First-principles data

optB86b-vdW gives a 5-layer stack of MoS2 in AbA CaC AbA BcB CbC stacking (sites lettered from the bottom, anions in capitals) (remark: not checked against measurements) a separation of the closest atomic planes of layers 1 and 2 (numbered bottom to top) of 3.037 Å, a separation of the closest atomic planes of layers 2 and 3 (numbered bottom to top) of 3.036 Å, a separation of the closest atomic planes of layers 3 and 4 (numbered bottom to top) of 3.035 Å and a separation of the closest atomic planes of layers 4 and 5 (numbered bottom to top) of 3.059 Å.